DFT results

NaIO3 in Pnma, neutral O vacancy (site 2 of 2), 40-atom cell
functional: r²SCAN+D3(BJ)
calculated widest DOS gap near the Fermi level EF: 2.767 eV
calculated E_LUMO − E_HOMO: 2.767 eV

TaSn₃S₆Se₂ in Pm
functional: optB86b-vdW
remark: doubtful: it includes the strain energy of another functional's geometry
ΔEf: -0.63 eV atom⁻¹

Nb₄Mo in I4/m
functional: optB86b-vdW
calculated energy gap: 0.00 eV

SnSi in P21
functional: BEEF-vdW
median photon energy of the optical transitions: 2.124 eV